Calculated properties

## Pu2SrK3O9 [Cm]
r²SCAN shifted to the HSE06 gap results
RI at 589 nm (vibration direction 32° from a): 2.12
refractive index nb at 589 nm: 2.19
refractive index at 589 nm at 32° to the c axis: 2.20